Simulation summary

SnTaO₃ (space group C2, #5), +1.6% biaxial strain parallel to (100), zero out-of-plane strain
functional: vdW-DF3-opt2
theoretical band gap: 0.0 eV

LiTaO₂ (space group P3m1, #156), P3m1 ordered phase, 38% dissimilar pairs
functional: SCAN
theoretical band gap: 0.0 eV